| compound | symmetry | system | functional | calculated band gap [eV] | lab value |
|---|---|---|---|---|---|
| C<sub>7</sub>H<sub>4</sub>F<sub>2</sub>Se | P2<sub>1</sub>/m | - | HSE06+D3 | 2.1 | - |
| InAl3As4 | Pmm2 | - | HSE06 | 2.0 | - |
| CoNi3Si4 | R3 | +1% biaxial strain in the (11-20) plane | BEEF-vdW | 0.0 | - |
| C<sub>6</sub>H<sub>11</sub>NSe<sub>5</sub> | P1 | under an applied pressure of 6 GPa | HSE06+D3 | 1.9 | - |
| InFeMn<sub>6</sub>O<sub>2</sub> | Fm-3m | (001)-plane biaxial strain: -3.6%, cell clamped out of plane | HSE06 | 0.0 | - |
| Ni<sub>4</sub>Hf<sub>8</sub>As<sub>3</sub>P | Cm | (001)-plane biaxial strain: +1.5%, cell clamped out of plane | HSE06 | 0.0 | - |
| C<sub>6</sub>H<sub>16</sub>CoN<sub>10</sub>O<sub>8</sub> | P-1 | - | r2SCAN+D3(BJ) | 1.9 | - |
| Ru<sub>2</sub>PO<sub>5</sub> | I4<sub>1</sub>/amd | - | WC | 0.0 | - |
| calomel (HgCl) | - | - | HSEsol | 3.6 | band gap = 3.5 eV |
| Ba<sub>3</sub>SSe<sub>2</sub> | P-3m1 | under biaxial strain of +1% in the (11-20) plane | PBEsol | 1.8 | - |
| GaCa<sub>2</sub>Se<sub>4</sub> | P2<sub>1</sub>/c | keeping the Ba<sub>2</sub>GaSe<sub>4</sub> lattice | PBEsol | 1.4 | - |
| AlGa<sub>4</sub>In<sub>3</sub>As<sub>8</sub> | Pm | under biaxial strain of -1% in the (010) plane | evGW0@r2SCAN | 0.9 | - |
| Ga<sub>5</sub>Co<sub>4</sub>Fe | P4/mmm | - | PBEsol+DMFT | 0.0 | - |
| CuLi<sub>3</sub>Ir<sub>8</sub>Ge<sub>4</sub> | I4/mmm | - | HSE06 | 0.0 | - |
| rocksalt YN | Fm-3m | +1.5% [001] uniaxial strain | HSE06 | 1.1 | unstrained YN (Fm-3m): band gap = 1.5 eV |
| Ta4IrCu3 | Pmmm | - | optB86b-vdW | 0.0 | - |